DFT results

N2 on an a-Al2O3 surface with an OH density of 7.2 nm⁻², coverage 0.90 per nm², intact | r²SCAN+rVV10 (remark: one small patch, and a learned potential made the glass; the surface is metastable, as it has a lower form) | shortest bond from adsorbate N to surface Al: 2.39 Å | largest change in N-N bond length on adsorption: -0.001 Å